Calculated properties

formula; space group; method; remark; energy relative to the composition-weighted average of GeS and GeSe in their Amm2 forms [meV per atom]
Ge6Se5S; Imm2; PET-MAD-S 1.6 (machine-learned potential); doubtful: it includes the strain energy of another functional's geometry; 2.942